DFT results

r2SCAN+rVV10 gives a surface Al atom (bonded to 6 Ni and 4 Al, and to O of the adsorbate; 0.1 Å above the adsorbate-free surface's top heavy atom; one of 2 alike) beside intact adsorbed CF3COOH on bare NiAl(110) (coverage 1.08 per nm²) a shortest bond length Al-Ni of 2.43 Å, a longest bond length Al-Ni of 2.70 Å, a shortest bond length Al-Al of 2.82 Å, a longest bond length Al-Al of 3.01 Å and a bond length Al-O (to the adsorbate) of 1.80 Å.